Sc5C (space group R-3m) was studied in PET-OMAD-S (machine-learned potential), where its atomic volume equals 20.6 Å^3/atom.